Computed values

With r2SCAN-L, we obtain for WPtNi6 (space group P4/mmm) (remark: doubtful: it includes the strain energy of another functional's geometry) an E_form of -0.06 eV/atom.

With RPA@r2SCAN, we obtain for SnRe2S5Te (space group P3m1) an E_form of -0.21 eV/atom.

Calculations on Ca4Ni4Si3Ge (space group R3) with MACE-MPA-0 (machine-learned potential) yield an E_form of -0.55 eV/atom.

With SCAN, we obtain for ZnSnSeTe (space group Amm2) (remark: doubtful: it includes the strain energy of another functional's geometry) an E_form of -0.08 eV/atom.

With DFT-r2SCAN, we obtain for Sr4Hf4O11 (space group Amm2) (remark: doubtful: two programs disagree under PBEsol) an E_form of -3.56 eV/atom.

With rev-vdW-DF2, we obtain for TiPtS4 (space group P-3m1) an E_form of -0.96 eV/atom.

With PET-OMat-S (machine-learned potential), we obtain for BaNiIrSi2 (space group I-4m2) an E_form of -0.62 eV/atom.

With r2SCAN+rVV10, we obtain for VMo3SSe7 (space group Pm) (remark: doubtful: it includes the strain energy of another functional's geometry) an E_form of -0.79 eV/atom.

Calculations on Y3BiO6 (space group R-3) with DFT-r2SCAN yield an E_form of -3.21 eV/atom.

Calculations on Ta5Al6 (space group Cmmm) with PET-MAD-S 1.6 (machine-learned potential) yield an E_form of -0.27 eV/atom.

With RPA@r2SCAN, we obtain for VAu (space group P21/m) (remark: doubtful: it includes the strain energy of another functional's geometry) an E_form of -0.01 eV/atom.

With vdW-DF-cx, we obtain for In3GaN2As2 (space group Cm) (remark: doubtful: it includes the strain energy of another functional's geometry) an E_form of -0.11 eV/atom.

Calculations on Li3NpO4 (space group Fmmm) with DFT-r2SCAN yield an E_form of -2.67 eV/atom.

With AM05, we obtain for WPdTe3Se (space group P3m1) (remark: doubtful: it includes the strain energy of another functional's geometry) an E_form of -0.01 eV/atom.

Calculations on MgV2TaO6 (space group R3) with DFT-r2SCAN yield an E_form of -2.85 eV/atom.

With vdW-DF-cx, we obtain for Ta3Cu2Al4 (space group C2/m) (remark: doubtful: it includes the strain energy of another functional's geometry) an E_form of -0.12 eV/atom.